With DFT-HSE06, we obtain for Tl₄SnS₄ (P2₁/c, No. 14) a highest vibration at Γ, without the longitudinal shift, in HSE06 of 345 cm⁻¹, a scattering efficiency of the strongest Raman line between 150 and 450 cm⁻¹ in HSE06 of 1328.4 10⁻⁹ per cm and steradian, a scattering efficiency of all the Raman lines between 150 and 450 cm⁻¹, longitudinal ones aside, in HSE06 of 3290.1 10⁻⁹ per cm and steradian, a share of the strongest Raman line between 150 and 450 cm⁻¹ in the spectrum's area, in HSE06 of 14 % and a strongest Raman line between 150 and 450 cm⁻¹ in HSE06 of 330 cm⁻¹.
Calculations on Mn3FeS6 (R-3) with r2SCAN+rVV10 (remark: without scattering by electrons or spins; metallic, and in good metals electrons carry most of the heat; the lattice part leaves out scattering by electrons, so may be too high) yield a lattice thermal conductivity along a at 300 K by the Boltzmann equation in r2SCAN of 2.57 W/(m K), a lattice thermal conductivity along b at 300 K by the Boltzmann equation in r2SCAN of 2.57 W/(m K), a lattice thermal conductivity along c at 300 K by the Boltzmann equation in r2SCAN of 1.88 W/(m K), a mean lattice thermal conductivity with one isotope of each element at 300 K by the Boltzmann equation in r2SCAN of 2.34 W/(m K) and a lattice thermal conductivity in its best direction at 300 K by the Boltzmann equation in r2SCAN of 2.57 W/(m K).
Calculations on CuPt-ordered Ga₂AsP with HSE06+D3 yield a volume of 21 Å³ per atom.
With anisotropic Eliashberg theory in r2SCAN, we obtain for ScNiIn (Pmma, No. 51) a superconducting temperature by anisotropic Eliashberg theory in r2SCAN of 1.6 K.
Calculations on a (1 2 1)-oriented surface of orthorhombic perovskite lanthanum gallium oxide with DFT-r2SCAN yield a surface energy of 1.2 J/m².
Calculations on SrSn₂O₃ (P2₁/c, No. 14) (temperature: 600, bands: hse06, carriers: holes, doping: 19) with strained cells' stresses (r2SCAN+rVV10) yield a longitudinal modulus, as AMSET was given it of 53 GPa.
With DFT-PBEsol, we obtain for BaLaO (P4/nmm, No. 129) a bulk modulus of 20 GPa.
Calculations on lanthanum stannate (La₂Sn₂O₇) (P2₁/c, No. 14) (gap: HSE06, wavelength: 589, thickness: 500) with an independent-particle absorption spectrum (r2SCAN, shifted to HSE06's gap) yield a theoretical height of the onset of absorption above the band gap of 0.23 eV, a refractive index at 589 nm of 2.00 and a birefringence at 589 nm of 0.043.
With B3LYP, we obtain for zinc monosulfide (ZnS) (R3m, No. 160) a net magnetic moment of 0.0 μB per atom.
Calculations on MgBe2Te3 (Cc) with Boltzmann equation in r2SCAN+rVV10 yield a share of the lattice thermal conductivity that is tunnelling between modes at 300 K by the Boltzmann equation in r2SCAN of 0.72 %, a ratio of the lattice thermal conductivity in r2SCAN with dispersion forces at 300 K in the best direction to that in the worst of 1.09, a lattice thermal conductivity in r2SCAN with dispersion forces at 300 K in the worst direction of 14.66 W/(m K), a mean width of the phonons, as a share of their frequency, in r2SCAN with dispersion forces at 300 K of 0.5 % and a mean lattice thermal conductivity at 300 K by the Boltzmann equation in r2SCAN of 15.46 W/(m K).
Calculations on a (3 0 1)-oriented surface of rutile titanium(IV) oxide with DFT-r2SCAN yield a surface energy of 1.1 J/m². Experiment gives TiO2 (rutile, P42/mnm) a mean surface energy of 2.2 J/m² (anhydrous surface).
Calculations on thorium nitride fluoride (ThNF) (R-3m, No. 166) with DFT-r2SCAN yield a net magnetic moment of 0.0 μB per atom.